When orthorhombic BaSi2 (Pnma) is calculated with r2SCAN, the electron band mass is 0.40 m_e.

We ran rev-vdW-DF2 on AuCl3 (gold(III) chloride) (P2_1/c, No. 14) ((001) biaxial strain, ε = +0.75%) and found that its calculated band gap is 1.04 eV.